Computed values

Task: estimate the r²SCAN+rVV10//rev-vdW-DF2 result for atomic Cl on the Si-terminated C54-TiSi2(111) surface precovered with 18.4 Si atoms/nm² (1.36 nm² of surface per periodic cell) (remark: the same calculation in rev-vdW-DF2 missed its lab check on clean surfaces; the surface itself rearranges; the layer rearranges into a lower form than its reference; an adsorbed state may be short-lived; the layer is metastable).
Answer: adsorption energy (negative if bound) -4.10 eV and change in adsorption energy from the clean surface (positive if weaker) -0.79 eV

Task: estimate the transition-state theory on rev-vdW-DF2//r²SCAN+rVV10 result for the reaction N-H* + MoF6 → N-MoF5* + HF at a full inhibitor layer of acetic acid (bound by AcOH + NH2* → C2H3O2* + NH3; 4.3 per nm²), less one molecule per cell, on amorphous Si3N4 film surface with NH2 and NH site densities of 4.3 and 4.3 nm⁻², respectively (cell footprint 1.16 nm², gas pressure set to 10 Pa) (remark: not checked against measurements; its edge-sharing tetrahedra may be unusually reactive; one patch of a glass that a learned potential made; the slab has a lower form; with estimated vibrations).
Answer: log10 of the net rate per site in s⁻¹, ignoring competing reactions (250 °C) -6.0, log10 of the net rate per site in s⁻¹, ignoring competing reactions (400 °C) -4.7 and log10 of the net rate per site in s⁻¹, ignoring competing reactions (550 °C) -3.9

Task: estimate the r²SCAN+rVV10//rev-vdW-DF2 result for SiCl4 adsorbed on Si-terminated PtSi(011) (axes b < a < c) precovered with 15.8 Si per nm² (1.58 nm² of surface per periodic cell) (remark: the same calculation in rev-vdW-DF2 missed its lab check on clean surfaces; the search may have missed a lower arrangement of the layer).
Answer: adsorption energy (negative if bound) -0.45 eV and change in adsorption energy from the clean surface (positive if weaker) -0.01 eV

Q: What does r²SCAN-D4//ωB97X-D3(BJ) give for gaseous ZnEt(nPr) (name: ethyl(propyl)zinc) (remark: not checked against measurements)?
A: The adiabatic ionization energy is 7.75 eV.

Task: estimate the r2SCAN result for a Ga atom (bonded to 5 O; to 4 O without the defect; 3.21 Å from the defect) at an O vacancy holding one H (charge -1; as H on metal; the missing O was bonded to 1 In, 1 Ga and 1 Zn; nearest metals In at 1.5 Å, Ga at 1.6 Å, Ga at 2.6 Å, Ga at 3.5 Å and Ga at 3.6 Å) in InGaZnO4 (amorphous) (remark: such values missed their lab check; a learned potential made the glass; the structure isn't a minimum in HSE06; metals trap two of the electrons, and in HSE06 such forms are almost never as stable as charge +1).
Answer: quadrupole coupling C_Q of ⁷¹Ga 12.7 MHz and field-gradient asymmetry η 0.42

Task: estimate the PBE0-D3(BJ) result for the gas-phase reaction ZrCl3(OtBu) → ZrCl3(OH) + Me2C=CH2 (remark: not checked against measurements).
Answer: reaction enthalpy at 298 K 90.8 kJ/mol and reaction entropy at 298 K and 1 bar 179 J/(mol K)

Q: What does B2GP-PLYP-D3(BJ)//ωB97X-D3(BJ) give for the gas-phase dissociative electron attachment e⁻ + GeH2(tBu) → GeH2⁻ + tBu (remark: not checked against measurements)?
A: The thermochemical threshold energy at 0 K is 0.84 eV.

Q: What does r2SCAN give for a N interstitial in diamond cubic silicon (total spin moment of 1 μB in the 0 charge state and 0 μB in the -1 charge state, with a metastable structure in the 0 charge state) (remark: such energies were too low in their lab check)?
A: The vertical emission energy if radiative (electron capture at charge 0) is 0.51 eV, the vertical photoionization energy (electron release from charge -1) is 0.71 eV, the vertical emission energy if radiative (hole capture at charge -1) is 0.06 eV and the vertical photoionization energy (hole release from charge 0) is 0.26 eV.